## monoclinic MgZn$_{5}$O$_{6}$ (magnesium zinc oxide) in C2/m, monoclinic, neutral vacancy on the oxygen sublattice (next to 6 Zn), 36 atoms/cell
HSEsol results
calculated largest E$_{g}$ near the Fermi energy: 2.250 eV
calculated electronic gap between occupied and empty levels: 2.250 eV